DFT results

Calculations on ZnAl2 (space group P-3m1, trigonal) with r2SCAN, quasi-harmonic to first order yield a direction-averaged linear expansion coefficient αL(300 K) computed with the r2SCAN functional of 19.97 ×10⁻⁶ K⁻¹, an average Grüneisen parameter at 300 K (r2SCAN) of 2.11 and a r2SCAN thermal pressure coefficient at 300 K of 5.24 MPa/K. With r2SCAN, quasi-harmonic to first order, we obtain for ZrGeSi (space group Cmcm) a direction-averaged linear expansion coefficient αL(300 K) computed with the r2SCAN functional of 9.5 ×10⁻⁶ K⁻¹, a linear thermal expansivity α averaged from 300 K to 1000 K using the r2SCAN meta-GGA of 10.14 ×10⁻⁶ K⁻¹, an average Grüneisen parameter at 300 K (r2SCAN) of 1.58 and a r2SCAN thermal pressure coefficient at 300 K of 3.40 MPa/K. Calculations on FeTiTe (space group F-43m, cubic) with r2SCAN, quasi-harmonic to first order yield a direction-averaged linear expansion coefficient αL(300 K) computed with the r2SCAN functional of 8.2 ×10⁻⁶ K⁻¹, a linear thermal expansivity α averaged from 300 K to 1000 K using the r2SCAN meta-GGA of 8.7 ×10⁻⁶ K⁻¹, an average Grüneisen parameter at 300 K (r2SCAN) of 1.68 and a r2SCAN thermal pressure coefficient at 300 K of 3.78 MPa/K. Calculations on FePt5 (space group Cmmm, orthorhombic) with r2SCAN, quasi-harmonic to first order yield a direction-averaged linear expansion coefficient αL(300 K) computed with the r2SCAN functional of 9.5 ×10⁻⁶ K⁻¹, a linear thermal expansivity α averaged from 300 K to 1000 K using the r2SCAN meta-GGA of 9.8 ×10⁻⁶ K⁻¹, an average Grüneisen parameter at 300 K (r2SCAN) of 2.61 and a r2SCAN thermal pressure coefficient at 300 K of 7.13 MPa/K. With r2SCAN, quasi-harmonic to first order, we obtain for Ge3Si13 (space group P1, triclinic) a direction-averaged linear expansion coefficient αL(300 K) computed with the r2SCAN functional of 3.5 ×10⁻⁶ K⁻¹, a linear thermal expansivity α averaged from 300 K to 1000 K using the r2SCAN meta-GGA of 4.5 ×10⁻⁶ K⁻¹, an average Grüneisen parameter at 300 K (r2SCAN) of 0.59 and a r2SCAN thermal pressure coefficient at 300 K of 0.96 MPa/K. Calculations on ThCo2Ni3 (space group Cmmm, orthorhombic) with r2SCAN, quasi-harmonic to first order yield a direction-averaged linear expansion coefficient αL(300 K) computed with the r2SCAN functional of 13.2 ×10⁻⁶ K⁻¹, a linear thermal expansivity α averaged from 300 K to 1000 K using the r2SCAN meta-GGA of 13.8 ×10⁻⁶ K⁻¹, an average Grüneisen parameter at 300 K (r2SCAN) of 2.21 and a r2SCAN thermal pressure coefficient at 300 K of 6.31 MPa/K. With r2SCAN, quasi-harmonic to first order, we obtain for Co7Ni2 (space group P-31m) a direction-averaged linear expansion coefficient αL(300 K) computed with the r2SCAN functional of 11.1 ×10⁻⁶ K⁻¹, a linear thermal expansivity α averaged from 300 K to 1000 K using the r2SCAN meta-GGA of 11.9 ×10⁻⁶ K⁻¹, an average Grüneisen parameter at 300 K (r2SCAN) of 1.91 and a r2SCAN thermal pressure coefficient at 300 K of 7.00 MPa/K. With r2SCAN, quasi-harmonic to first order, we obtain for Ba3Zr2O7 (space group I4/mmm) a direction-averaged linear expansion coefficient αL(300 K) computed with the r2SCAN functional of 8.7 ×10⁻⁶ K⁻¹, a linear thermal expansivity α averaged from 300 K to 1000 K using the r2SCAN meta-GGA of 9.5 ×10⁻⁶ K⁻¹, an average Grüneisen parameter at 300 K (r2SCAN) of 1.52, a r2SCAN thermal pressure coefficient at 300 K of 3.31 MPa/K, a linear thermal expansion coefficient along the a axis at 300 K (r2SCAN) of 7.7 ×10⁻⁶ K⁻¹ and a linear thermal expansion coefficient along the b axis at 300 K (r2SCAN) of 7.7 ×10⁻⁶ K⁻¹. Calculations on Y2ReC2 (space group Pnma) with r2SCAN, quasi-harmonic to first order yield a direction-averaged linear expansion coefficient αL(300 K) computed with the r2SCAN functional of 6.5 ×10⁻⁶ K⁻¹, a linear thermal expansivity α averaged from 300 K to 1000 K using the r2SCAN meta-GGA of 7.4 ×10⁻⁶ K⁻¹, an average Grüneisen parameter at 300 K (r2SCAN) of 1.23 and a r2SCAN thermal pressure coefficient at 300 K of 2.47 MPa/K. Calculations on Ba2HfO4 (space group I4/mmm, tetragonal) with r2SCAN, quasi-harmonic to first order yield a direction-averaged linear expansion coefficient αL(300 K) computed with the r2SCAN functional of 9.4 ×10⁻⁶ K⁻¹, a linear thermal expansivity α averaged from 300 K to 1000 K using the r2SCAN meta-GGA of 10.2 ×10⁻⁶ K⁻¹, an average Grüneisen parameter at 300 K (r2SCAN) of 1.55, a r2SCAN thermal pressure coefficient at 300 K of 3.29 MPa/K, a linear thermal expansion coefficient along the a axis at 300 K (r2SCAN) of 8.0 ×10⁻⁶ K⁻¹ and a linear thermal expansion coefficient along the b axis at 300 K (r2SCAN) of 8.0 ×10⁻⁶ K⁻¹. With r2SCAN, quasi-harmonic to first order, we obtain for MgVO3 (space group Cmcm, orthorhombic) a direction-averaged linear expansion coefficient αL(300 K) computed with the r2SCAN functional of 1.4 ×10⁻⁶ K⁻¹, a linear thermal expansivity α averaged from 300 K to 1000 K using the r2SCAN meta-GGA of 3.1 ×10⁻⁶ K⁻¹, an average Grüneisen parameter at 300 K (r2SCAN) of 0.23 and a r2SCAN thermal pressure coefficient at 300 K of 0.49 MPa/K. Calculations on L12 triiron aluminide with r2SCAN, quasi-harmonic to first order yield a direction-averaged linear expansion coefficient αL(300 K) computed with the r2SCAN functional of 11.07 ×10⁻⁶ K⁻¹, a linear thermal expansivity α averaged from 300 K to 1000 K using the r2SCAN meta-GGA of 12.3 ×10⁻⁶ K⁻¹, an average Grüneisen parameter at 300 K (r2SCAN) of 1.73 and a r2SCAN thermal pressure coefficient at 300 K of 5.34 MPa/K. When Fe3Al (DO3, Fm-3m) is measured, the linear thermal expansion coefficient is 11.5 10⁻⁶/K (listed for Cr-containing Fe3Al (about 5% Cr, minor Mo, Nb, Zr, B)).